First-principles data

| compound | symmetry | system | theory | remark | result |
|---|---|---|---|---|---|
| Ca<sub>3</sub>S<sub>3</sub>SrTe | Amm2, no. 38 | - | r2SCAN+D3(BJ)-ATM | - | ε<sub>s</sub> 12.6 |
| Co<sub>2</sub>CrIn | I4/mmm, no. 139 | - | r2SCAN | - | V/N 13.1 Å3/atom |
| Cu<sub>3</sub>Rh<sub>2</sub> | I4/mmm, no. 139 | under 4 GPa | HISS | doubtful: it relaxed to a cell whose proportions differ from the given one's by over 8% | magnetic moment per atom 0.49 μ_B/atom |
| Ir3Pb2Al | P4/mmm | - | PBEsol | - | V/N 17.0 Å3/atom |
| Al<sub>2</sub>As<sub>2</sub>GaSb | Imm2, no. 44 | - | PBEsol+D3(BJ) | - | enthalpy of formation -0.24 eV/atom |
| FeGeO3 | Pmma | - | r2SCAN+rVV10 | - | magnetic moment per atom 0.80 μ_B/atom |
| Nb4Co3Ir | I4/mmm | -4.5% uniaxial strain along [110] | r2SCAN | - | V/N 14.4 Å3/atom |
| Al<sub>3</sub>Cu<sub>2</sub>La | P6/mmm, no. 191 | - | PBEsol | - | bulk modulus K 99 GPa |